orthorhombic Al2Ga2N3P (110) surface (space group Fmm2, no. 42), film thickness 9.5 Å by HSE06@PBE → theoretical direct band gap 1.793 eV
CdZnTe2 (space group R3m), (11-20) surface, 8.9 Å film by DFT (PBEsol) → theoretical direct band gap 1.621 eV
orthorhombic BCo2Ni2Y (space group C222, no. 21) by DFT (PBE) (remark: doubtful) → magnetization M 0.2 Bohr magnetons per atom
orthorhombic AgGa8Pt (space group C222, no. 21) by DFT (LDA) → N(E) within ~0.4 eV of E_F 0.362 states/eV per atom